First-principles data

Q: What does PET-MAD-S 1.6 (machine-learned potential) give for Hf5C2N3 (R-3m)?
A: The bulk modulus is 219 GPa.